Computed values

Q: What does PBEsol on HSE06 geometries give for a zirconium-for-hafnium substitution complexed with a titanium-for-hafnium substitution in ferroelectric orthorhombic hafnium oxide (charge -2, spin 1, about C1 symmetry, nucleus: Ti with 7 O at 2.15 to 2.40 Å, part of the defect and with the most spin) (remark: not checked against measurements; the electron may be partly the host's own)?
A: The quadrupole coupling eQVzz/h of ⁴⁷Ti is -24.9 MHz.